[rev-vdW-DF2] reaction Rh(Me-amd)(CO)* → Rh(CO)* + Me-amd* on Si-terminated MnP-type RhSi(011) (axes b < a < c), Me-amd: N,N'-dimethylacetamidinate (remark: this method missed its lab check): activation barrier from the adsorbed reactant = 0.40 eV
[rev-vdW-DF2] elementary step CH2OH* + * → CH2* + OH* on Rh(211) (remark: this method missed its lab check): activation barrier from the adsorbed reactant = 0.85 eV
[optB88-vdW//rev-vdW-DF2] step in which adsorbed WF6 and adsorbed SiH3 react to give adsorbed WF5 and adsorbed SiH3F on Si-terminated tetragonal WSi2(112) (remark: the same calculation in rev-vdW-DF2 missed its lab check; only an estimate, as no saddle converged): activation barrier from the separately adsorbed reactants = 0.63 eV
[a collision-limit estimate on CCSD(T)//PBE0-D3(BJ)] the gas-phase reaction [AlCl2(OEt)]2 → 2 AlCl2(OEt) (remark: not checked against measurements): log10 of an upper bound on the high-pressure rate constant in s⁻¹ (200 °C) = -11.6, log10 of an upper bound on the high-pressure rate constant in s⁻¹ (300 °C) = -5.9, log10 of an upper bound on the high-pressure rate constant in s⁻¹ (400 °C) = -1.8
[LAK on r2SCAN geometries] non-crystalline In–Ga–Zn oxide with [In]:[Ga]:[Zn] = 1:4:1, Ga atom (bonded to 6 O; 2.80 Å from the defect) at interstitial H (charge -1; as a hydroxyl; nearest metals Ga at 2.4 Å, Ga at 2.4 Å, Ga at 2.4 Å, Ga at 2.5 Å and Ga at 2.8 Å) (remark: such values missed their lab check; a learned potential made the glass; it may ionize in a larger cell; metals trap two of the electrons, and in HSE06 such forms are almost never as stable as charge +1): quadrupole coupling C_Q of ⁷¹Ga = -14.8 MHz
[scalar-relativistic CCSD(T)] isolated neutral K–Pd atom pair, lowest-energy state found, zero impact parameter, as a function of c.m. collision energy (remark: not checked against measurements): distance of closest approach (at 1 eV) = 1.897 Å, distance of closest approach (at 3 eV) = 1.750 Å, distance of closest approach (at 10 eV) = 1.535 Å, distance of closest approach (at 30 eV) = 1.304 Å, distance of closest approach (at 100 eV) = 1.034 Å, distance of closest approach (at 300 eV) = 0.807 Å
[B2GP-PLYP-D3(BJ)//ωB97X-D3(BJ)] formation of the MoF4⁺/S⁻ ion pair in electron collisions with free MoSF4 molecules (remark: not checked against measurements): thermochemical threshold energy at 0 K = 11.57 eV
[r²SCAN] (41-54) twin in WC-type TaN (remark: not checked against measurements; a lower structure may exist; the cut leaves faces that lie above the crystal's plain ones): work of separation = 3.64 J/m²
[r2SCAN with spin–orbit coupling + Boltzmann transport with a constant mean free path] LiPt2 [Fd-3m], r2SCAN structure (remark: the same calculation in r2SCAN missed its lab check): apparent carrier density from the size of the mean Hall coefficient at 295 K = 3.73 ×10²² cm⁻³, Hall mobility at 295 K per nm of mean free path = 1.26 cm²/(V s)
[r2SCAN+rVV10] bare ruthenium(0001), reaction C5H7O2* + NH3 → Hacac + NH2* at a full inhibitor layer of acetylacetone (enol) (bound by Hacac → C5H7O2* + ½ H2; 2.5 per nm²), surface cell area 1.57 nm²: Bader charge of the reacting N atom at the transition state = -1.11 e, Bader charge of the reacting H atom at the transition state = 0.31 e
[r2SCAN+rVV10//rev-vdW-DF2] reaction Ti(CH3)2Cp2* → Ti(CH2)(CH3)Cp2* + H* on Si-terminated C54-TiSi2(111) (remark: the same calculation in rev-vdW-DF2 missed its lab check): activation barrier from the adsorbed reactant = 0.47 eV, energy of the transition state relative to the gas-phase reactant = -0.23 eV
[a collision-limit estimate on CCSD(T)//PBE0-D3(BJ)] gas-phase reaction InEtCl2 → InEtCl + Cl (remark: not checked against measurements): log10 of an upper bound on the high-pressure rate constant in s⁻¹ (200 °C) = -23.9, log10 of an upper bound on the high-pressure rate constant in s⁻¹ (300 °C) = -16.7, log10 of an upper bound on the high-pressure rate constant in s⁻¹ (400 °C) = -11.6